Simulation summary

With PBEsol, we obtain for LiSbS2 (space group #164) a bulk modulus of 48 GPa.